First-principles data

Sb on Si's site near the interface of pseudomorphic Si0.75Ge0.25 on Si(001), interface 1, 2.1 Å into Si0.75Ge0.25, 4×Si coordination by HSE (remark: one site in one model; shallow levels aren't counted) → stable charge across the gap of Si0.75Ge0.25 1 e
Ge on Si's site near the interface of SiO2 on Si0.75Ge0.25(110) strained to Si, at a depth of 1.1 Å in amorphous SiO2 from interface 1, 4-fold coordinated by O by TASK (remark: one site in one model; shallow levels aren't counted) → stable charge across the gap of Si0.75Ge0.25 0.00 e